DFT results

PBE predicts that Ge1 Mg2 O6 W1 (R3, No. 146) has a calculated density of 5.827 g/cm^3, a mean nearest-neighbor separation of 1.995 angstrom, an a of 5.363 angstrom, a c of 13.77 angstrom and a ⟨d⟩ from the W site to its 6 NNs of 1.960 angstrom.